At the DFT (r2SCAN) level, Y3Co4B4C3 [I4/mmm] shows a zz component of the Co electric-field-gradient tensor in its principal axis system of 3.62 ×10²¹ V/m², an asymmetry parameter of the electric field gradient at Co of 0.40, a Co NQCC (absolute value) of 36.7 MHz and a highest ν_NQR(Co) of 7.74 MHz.
According to DFT (r2SCAN), Ag2 Sc1 Y3 [P4/mmm] has a zz component of the Sc electric-field-gradient tensor in its principal axis system of -0.25 ×10²¹ V/m², an asymmetry parameter of the electric field gradient at Sc of 0.00, a Sc NQCC (absolute value) of 1.32 MHz, a highest ν_NQR(Sc) of 0.284 MHz, a zz component of the Ag electric-field-gradient tensor in its principal axis system of -1.89 ×10²¹ V/m² and an asymmetry parameter of the electric field gradient at Ag of 0.00.
At the DFT (r2SCAN) level, Ir2 Ni1 Se4 [Fd-3m] shows a zz component of the Ni electric-field-gradient tensor in its principal axis system of 0.00 ×10²¹ V/m², a zz component of the Se electric-field-gradient tensor in its principal axis system of -3.92 ×10²¹ V/m² and an asymmetry parameter of the electric field gradient at Se of 0.00.
According to DFT (r2SCAN), Ga1 Zn1 Zr4 [P4/mcc] has a zz component of the Zr electric-field-gradient tensor in its principal axis system of 4.87 ×10²¹ V/m², an asymmetry parameter of the electric field gradient at Zr of 0.95, a Zr NQCC (absolute value) of 20.7 MHz, a highest ν_NQR(Zr) of 5.53 MHz, a zz component of the Zn electric-field-gradient tensor in its principal axis system of 5.65 ×10²¹ V/m² and an asymmetry parameter of the electric field gradient at Zn of 0.00.
At the r²SCAN+rVV10 level, Rb2 S1 Se1 Si1 Te1 [C2/m] shows a zz component of the Si electric-field-gradient tensor in its principal axis system of -2.46 ×10²¹ V/m², an asymmetry parameter of the electric field gradient at Si of 0.84, a zz component of the Te electric-field-gradient tensor in its principal axis system of 51.1 ×10²¹ V/m², an asymmetry parameter of the electric field gradient at Te of 0.12, a zz component of the Se electric-field-gradient tensor in its principal axis system of 30.0 ×10²¹ V/m² and an asymmetry parameter of the electric field gradient at Se of 0.15.
According to r²SCAN+rVV10, As1 Po3 Tl3 [R3m] has a zz component of the Tl electric-field-gradient tensor in its principal axis system of 8.91 ×10²¹ V/m², an asymmetry parameter of the electric field gradient at Tl of 0.42, a zz component of the As electric-field-gradient tensor in its principal axis system of -9.77 ×10²¹ V/m², an asymmetry parameter of the electric field gradient at As of 0.00, an As NQCC (absolute value) of 73.5 MHz and a highest ν_NQR(As) of 36.8 MHz.
According to DFT (r2SCAN), Ta2RuB2 [P4/mbm] has a zz component of the Ta electric-field-gradient tensor in its principal axis system of 8.24 ×10²¹ V/m², an asymmetry parameter of the electric field gradient at Ta of 0.11, a Ta NQCC (absolute value) of 631 MHz, a highest ν_NQR(Ta) of 135 MHz, a zz component of the Ru electric-field-gradient tensor in its principal axis system of -1.88 ×10²¹ V/m² and an asymmetry parameter of the electric field gradient at Ru of 0.00.
At the DFT (r2SCAN) level, Mn2 Rh1 Ti3 [P4/mmm] shows a zz component of the Mn electric-field-gradient tensor in its principal axis system of 1.72 ×10²¹ V/m², an asymmetry parameter of the electric field gradient at Mn of 0.00, a Mn NQCC (absolute value) of 13.7 MHz, a highest ν_NQR(Mn) of 4.12 MHz, a zz component of the Rh electric-field-gradient tensor in its principal axis system of -2.62 ×10²¹ V/m² and an asymmetry parameter of the electric field gradient at Rh of 0.00.